Calculated properties

Within HSE06 ΔSCF on r²SCAN+rVV10 geometries, a surface Ti atom (bonded to 6 O; 1.5 Å below the adsorbate-free surface's top heavy atom; Ti-O 1.81 to 2.16 Å) beside intact adsorbed ZrCl4 on hydroxylated anatase TiO2(001), with 4.7 terminal OH per nm² (coverage 0.78 per nm²) (remark: its lab check passed, but had no case like this; the real surface's full reconstruction is left out; its calibration, in a metal, may not carry over; less sure, as electrons probably drifted into a level that the hole pulls down; less sure for a transition metal in a compound) is found to have a Ti 2p3/2 core-level binding energy (CLBE, from the surface's pre-adsorption vacuum level, aligned to one measured peak) of 463.52 eV.